Calculated properties

LiGe2P3 [Cc]
functional: DFT-LDA
V/N: 19.9 Å3/atom

TiMoSnS6 [R3]
functional: r²SCAN
remark: doubtful: it includes the strain energy of another functional's geometry
formation energy from the elements: -0.80 eV atom⁻¹